Compound, Space group, System, Method, Remark, Result
a-InGaZnO4 model prepared by cooling at 270 K/ps, -, "O atom (bonded to 1 In, 1 Ga and 1 Zn; 2.93 Å from the defect) at interstitial H (charge -1; as H on metal; nearest metals Ga at 1.6 Å, Zn at 3.0 Å, In at 3.0 Å, Zn at 3.1 Å and Ga at 3.2 Å)", DFT-r2SCAN, such values missed their lab check; a learned potential made the glass; usually not the lowest form at this charge; includes a lasting rearrangement of the glass, ¹⁷O NMR quadrupolar coupling parameter C_Q 4.78 MHz; asymmetry η_Q of the quadrupole coupling tensor 0.65
SOCl2 on clean Co(0001), -, "coverage 1.19 per nm², reacted: split into S (on Co), O (on Co) and 2 × Cl (on Co), 1 S-O and 2 S-Cl bonds opened", vdW-DF2, the same calculation in r2SCAN+rVV10 missed its lab check, "ΔE_ads, reactive, from the gas phase (exothermic < 0) -6.14 eV"
"slab model of the orthorhombic Pca21 HfO2 (110) surface (free-standing, 8 cation layers)", -, "c as the polar axis, uptake of 1 H2O per surface in a 36 Å² cell", one-shot HSE06 on r2SCAN+rVV10 orbitals and geometries, the same calculation in r2SCAN+rVV10 missed its lab check, "surface energy γ (mean of both faces, relative to the crystal and free H2O at 0 K) 0.7 J m⁻²; average adsorption energy E_ads per H2O molecule, referenced to the clean slab (negative if favourable) -2.146 eV"
gas-phase dissociative electron attachment e⁻ + SiF2(NEtMe) → SiF2 + NEtMe⁻, -, -, r2SCAN-D4//ωB97X-D3(BJ), not checked against measurements, thermodynamic threshold energy at 0 K 1.64 eV
gas-phase dissociation S(OH)(OiPr) → S(OH) + OiPr, -, -, r2SCAN-D4//ωB97X-D3(BJ), not checked against measurements, energy required to break the bond at T = 0 K 2.63 eV
full-Heusler Ni2HfSn, Fm-3m, r2SCAN-relaxed structure, r2SCAN with spin–orbit coupling + Boltzmann transport with a constant relaxation time, the same calculation in r2SCAN missed its lab check on Hall coefficients for a constant mean free path, "ordinary Hall effect (OHE) coefficient at 295 K (weak field, negative for electrons) 1.95 ×10⁻¹⁰ m³/C"
gaseous IrF2(OH), -, name: difluoro(hydroxo)iridium, ωB97M-V//ωB97X-D3(BJ), -, Ir 5d character of the added electron's orbital in the geometry-optimised anion 76 %; O 2p character of the added electron's orbital in the geometry-optimised anion 21 %; r_rms of the extra electron's orbital in the relaxed anion 1.3 angstrom
SiH3CH3* dissociation to SiH2CH3* + H* over Si-terminated TiSi(210) (lattice constants b < c < a), -, -, r2SCAN+rVV10//rev-vdW-DF2, the same calculation in rev-vdW-DF2 missed its lab check, "forward barrier E_a,fwd, referenced to the adsorbed reactant 0.31 eV; E_TS relative to the gas-phase reactant -0.92 eV"
"hexafluorobutadiene adsorbed on Ge(100)-(2×1), with one H on each dimer atom", -, "coverage 0.78 per nm², intact", HSE06-D3//r2SCAN+rVV10, "not checked against measurements; at best metastable, as a reacted form is lower in r2SCAN+rVV10", binding energy to the surface (negative if bound) -0.32 eV
beta-gallia, -, "oxygen monovacancy (V_O), fourfold-coordinated O site, +2 charge state, free-carrier scattering neglected, defect concentration 1×10²⁰ cm⁻³, directionally averaged", r2SCAN + T-matrix and Boltzmann transport, this method missed its lab check on dopants that give free carriers; the defect's scattering is probably a little low; a lower structure may have been missed; this charge state may not be the stable one, "κ_L (300 K, boundary MFP 20 nm) 5.23 W/mK; κ_L (300 K, boundary MFP 100 nm) 8.16 W/mK; κ_L (300 K, boundary MFP 1000 nm) 12.3 W/mK"
gaseous Sn(NH2)4, -, name: tetraamidotin, ωB97M-V//ωB97X-D3(BJ), -, N 2p character of the added electron's orbital in the geometry-optimised anion 34 %; Sn 5p character of the added electron's orbital in the geometry-optimised anion 27 %; Sn 5s character of the added electron's orbital in the geometry-optimised anion 22 %; H 1s character of the added electron's orbital in the geometry-optimised anion 5 %; fraction of the relaxed anion's excess-electron orbital outside the occupied free-atom shells 8 %; r_rms of the extra electron's orbital in the relaxed anion 2.3 angstrom
w-aluminium nitride, -, "v_N-v_Al complex, charge +3, spin 3/2, about Cs symmetry, nucleus: Al with 4 N at 1.87 to 1.89 Å, 1.89 Å from the atom with the most spin, mean of 2 alike, the lower in isotropic coupling's size of 2 such", PBEsol on HSE06 geometries, a state with opposed spins is lower; the ground state is unsure; the isotropic part lacks core polarization, isotropic ²⁷Al HFCC -8.27 MHz; axial part b of the aluminum-27 hyperfine interaction (A∥ = A_iso + 2b) 0.30 MHz
W in place of Hf at the 180° domain wall on (010) in polar orthorhombic (Pca21) Hf0.5Zr0.5O2, -, "with the tetragonal pattern reversed and the polar layers in register, which is locally Pbca, cations ordered in planes that alternate along c, charge +2, defect at (0, 0, 0) of the non-polar parent's cell, one defect per 53 Å² of wall, wall moving with oxygen crossing the cation plane", PBEsol on r2SCAN+rVV10 geometries, not checked against measurements, "DW migration barrier, defect-free, same wall area 0.729 eV"
Mo(110) (clean surface), -, "H2 adsorbed on a full inhibitor layer of chlorotrimethylsilane (bound by SiMe3Cl → SiC3H9* + Cl*; 2.0 per nm²), supercell area of 1.54 nm²", transition-state theory on r2SCAN+rVV10, this method missed its lab check on layers' densities and losses, log10(k_des/s⁻¹) for molecular desorption at 450 °C 13.2
isolated neutral Li–Ir diatomic system, -, in the lowest electronic state located, scalar-relativistic r2SCAN, -, HOMO eigenvalue at an interatomic distance of 1.5 Å -5.23 eV; HOMO eigenvalue at an interatomic distance of 1.6 Å -5.14 eV; HOMO eigenvalue at an interatomic distance of 1.8 Å -4.61 eV; HOMO eigenvalue at an interatomic distance of 2 Å -4.20 eV
"atomic F on the (2×1)-reconstructed silicon (100) surface whose dimers each carry one OH and one H, with OH always on the same side of the row", -, adsorbate density 0.85 nm^-2, rev-vdW-DF2//r2SCAN+rVV10, not checked against measurements; a bond of the surface opens, binding energy to the surface (negative if bound) -4.08 eV; ΔE_ads relative to ½ F2(g) -2.91 eV
α-cristobalite SiO2 (101) with silanol number α_OH = 4.9 nm⁻² (single silanols), -, "O atom (in Cl3HfOZn; bonded to Zn and Hf) of the adsorbed product of the step Zn-O-H* + HfCl4 → Zn-O-HfCl3* + HCl (earlier: ZnMe2 binds at O-H and loses Me as CH4, then H2O replaces the grafted group's Me with OH, releasing CH4), 0.61 nm⁻² coverage", HSE06 ΔSCF on r2SCAN+rVV10 geometries, "its lab check passed, but had no case like this; the product may have lower forms", O 1s core-electron binding energy (CEBE) from the adsorbate-free substrate's vacuum level on a scale anchored to one measured line 536.42 eV; O 1s chemical shift referenced to the substrate's own O 1s line -1.53 eV
a single Ru adatom on graphene, -, -, r2SCAN+rVV10, this method missed its lab check on barriers, adatom migration barrier for hopping in the most favourable direction 0.499 eV
CCCCC/RhAl(110) with mixed Al/Rh termination, -, -, r2SCAN+rVV10//rev-vdW-DF2, the same calculation in rev-vdW-DF2 missed its lab check, formation energy relative to CH4(g) and H2(g) 10.81 eV
Li2Pd3B, P4332, r2SCAN-relaxed structure, LAK + Boltzmann transport with a constant relaxation time, the same calculation in r2SCAN missed its lab check on Hall coefficients for a constant mean free path, "ordinary Hall effect (OHE) coefficient at 295 K (weak field, negative for electrons) -20.1 ×10⁻¹⁰ m³/C"
[Ga(H2P2O7)(H2O)4]⁺(aq), -, "octahedral, singlet, ligand bound by 2 phosphoryl O, protonated at phosphoryl O ×2; ligand, in any protonation state: pyrophosphate", B3LYP-D4/C-PCM with 12 explicit outer waters, -, ⟨r(Ga–O_phosphoryl)⟩ 1.983 angstrom; Ga–water bond distance (avg.) 1.999 angstrom; no. of H-bonds donated to outer H₂O 8; number of hydrogen bonds accepted from outer-sphere water molecules 3
reactant complex of the gas-phase abstraction Ru(CH2CHCHCH2)(PhEt) + CH3 → Ru(cyclo[C(CH2CH2)CHCHCHCHCH])(CH2CHCHCH2) + CH4, -, doublet; PhEt: ethylbenzene, r2SCAN-D4//ωB97X-D3(BJ), not checked against measurements, enthalpy relative to the separated reactants at 298 K -0.4 kJ mol⁻¹
the aqueous cleavage of the Si-H bond of SiH(SiH3)2-H (a cluster model of silicon) by water (helped by F⁻), -, "3 further explicit waters, etchant at 1 mol/L, associative path", ωB97M-V/SMD//B3LYP-D4, this method missed its lab check, in vacuo electronic energy contribution to the free energy of activation at 25 °C 51.8 kJ mol⁻¹; continuum solvation contribution to the Gibbs energy of activation at 25 °C 21.2 kJ mol⁻¹; zero-point energy contribution to the Gibbs free energy of activation at 25 °C -11.9 kJ mol⁻¹; thermal enthalpy contribution to ΔG‡ at 25 °C -2.6 kJ mol⁻¹; activation entropy term −TΔS‡ at 25 °C 57.0 kJ mol⁻¹
isolated neutral F–Hg diatomic system, -, "lowest electronic state found, classical scattering, repulsive part of the potential, vs. center-of-mass energy", scalar-relativistic PBE0, not checked against measurements, cross section for momentum transfer at an energy of 100 eV 3.36 Å²; cross section for momentum transfer at an energy of 300 eV 2.05 Å²; cross section for momentum transfer at an energy of 1000 eV 1.06 Å²; cross section for momentum transfer at an energy of 3000 eV 0.519 Å²